Computed values

| formula | space group | theory | result |
|---|---|---|---|
| CoCaO₃ | P1̄ | r2SCAN+U | stiffness matrix element C44 36.2 GPa; stiffness matrix element C55 55.4 GPa; stiffness matrix element C66 24.0 GPa; stiffness matrix element C14 -4.7 GPa; stiffness matrix element C15 35.8 GPa; stiffness matrix element C16 1.3 GPa |
| Pt₂Ni₂Co₃ | C2/m | r²SCAN | log-log slope of magnetic moment versus volume 0.52; bulk modulus −V(∂P/∂V) 219 GPa |